First-principles data

compound  space group  case  functional  remark  result
CaAlSnN3  R3m  -  r2SCAN  -  density 5.10 g/cm³; energy above competing phases 138 meV/atom; cohesive energy 4.69 eV/atom
rhombohedral LAO  -  temperature: 600  Boltzmann equation in PET-MAD (on a structure that the potential relaxed and DFT didn't)  -  free path beyond which half of the heat is carried at 600 K by the Boltzmann equation in a learned potential 2.2 nm
Ba2HfSbO6  R3m  -  an independent-particle absorption spectrum (r2SCAN, shifted to HSE06's gap)  -  birefringence at 589 nm 0.044; refractive index at 589 nm 2.20; calculated height of the onset of absorption above the band gap 0.04 eV
NdTiNbO6  P21/c  -  r2SCAN  without LO-TO splitting  highest zone-center phonon 859 cm-1
Sn2TeI2  R-3m  -  r2SCAN  -  electron effective mass 0.29 m_e
AgTe3  Im-3m  -  optB86b-vdW  -  magnetic moment 0.00 μB/atom
Na2HgSnTe4  I-42m  -  HSE06  -  calculated least direct gap 0.86 eV
ThHgBiN  P4/nmm  -  LDA  -  magnetic moment 0.00 μB/atom
LiBa2NF2  Immm  -  HSE06  -  calculated least direct gap 2.01 eV
α-tantalum hemicarbide  P-3m1  -  r2SCAN+rVV10  -  magnetic moment 0.00 μB/atom
LaRh2Si2  I4/mmm  -  r2SCAN  -  volume 17.6 Å³/atom
aluminium oxyhydroxide  Pmn21  -  r2SCAN+rVV10, at 0 K, by one route  -  spontaneous polarisation 32.0 μC/cm²
sodium oxide  P42/mnm  gap: G0W0  the Bethe-Salpeter equation (on r2SCAN's bands, from G0W0's gap)  -  calculated photon energy of the first bright exciton (counted from G0W0's gap) 2.57 eV
CeCo2B2C  I4/mmm  -  r2SCAN  -  plasma energy in r2SCAN 2.53 eV; resistivity at 300 K of a square wire 8 nm wide in r2SCAN 63.5 μΩ cm; phonon-limited resistivity at 77 K by Ziman's formula in r2SCAN 4.63 μΩ cm; rise of the phonon-limited resistivity with temperature at 300 K in r2SCAN 0.40 % per K; Drude lifetime of the electrons at 300 K in r2SCAN 22.3 fs; ratio of the highest to the lowest resistivity by direction in r2SCAN 1.08
Ti6Cu8Be15  Fm-3m  -  r2SCAN  -  share of sunlight that a flat surface absorbs 39 %; plasmonic quality −ε1/ε2 at 633 nm 0.36; reflectance at 633 nm 61 %; transmittance of daylight through a film 10 nm thick 24 %; contrast of the reflectance between polarisations at 633 nm 0 points; ratio of the second-greatest to the greatest of the three principal plasma energies 1
TlIn3I2Br2  Pmm2  -  r2SCAN+rVV10  -  electron effective mass 0.25 m_e